DFT results

* TiSi₂O₆ in the amorphous state, reaction Ti-O + NH3 → Ti-NH2 + H-O of one molecule with one Ti-O bond, breaking one 2.18 Å bond picked to give a low-energy product, where the target Ti has 6 bonds to O and the outgoing O has 3 to Ti, the breaking one meeting the others at 92° and 98°: rev-vdW-DF2 on r2SCAN+rVV10 geometries (remark: the same calculation in r2SCAN+rVV10 missed its lab check on reaction energies; a learned potential made the glass; other bonds change too; the search is unsure in glasses with a metal) energy of reaction from the separated gas molecule and glass, negative when energetically favored -0.76 eV
* Pt–CH₂CCH₂ bond cleavage in adsorbed Pt(CH₂CCH₂), giving Pt* + CH₂CCH₂*, on Pt(111): rev-vdW-DF2 (remark: this method puts whole depositions too far uphill) ΔrE for separately adsorbed species 0.27 eV